Simulation summary

When thermal atomic layer deposition of ruthenium on Ru(0001) from Ru(C6H6)(1,3-cyclohexadiene) followed by O2 and then CH3OH (doses: 10 Pa for 2 s then 100 Pa for 10 s then 100 Pa for 10 s, with 5 s purges, chd: 1,3-cyclohexadiene) is calculated with a mean-field microkinetic model on r²SCAN+rVV10//rev-vdW-DF2 (worse than guessing on published processes) (remark: this model missed its lab check; the model has no sink for the precursor's carbon, so any that stays limits growth; self-limited growth; growth that counts as self-limited may still rise with the dose), the net Ru growth per cycle (300 °C) is 15 atoms/nm² and the net Ru growth per cycle (400 °C) is 0.96 atoms/nm².